Computed values

## Sr3Sc2O5Br2 (I4/mmm, #139)
HSE06+D3 results
net spin moment: 0.00 μ_B/atom

## Ag2AsS2 (Pc, #7)
r2SCAN+rVV10 results
net spin moment: 0.00 μ_B/atom

## Cs2InBr5 (Pnma, #62)
r2SCAN+rVV10 results
net spin moment: 0.00 μ_B/atom

## Zr5Si4 (P4_12_12, #92)
DFT-r2SCAN results
net spin moment: 0.00 μ_B/atom